DFT results

When the gas-phase reaction Ir(acnac)3 → Ir(acnac)2 + acnac (acnac: 4-methylamino-3-penten-2-onato) is calculated with PBE0-D3(BJ), the Ir-N internuclear distance to the outgoing ligand in the undissociated reactant is 2.047 angstrom, the Ir-O internuclear distance to the outgoing ligand in the undissociated reactant is 2.019 angstrom, the total Wiberg-Mayer bond order to the leaving ligand is 0.88, the sum of Bader atomic charges over the leaving ligand in the reactant is -0.50 e and the unrelaxed electronic dissociation energy is 562 kJ mol⁻¹.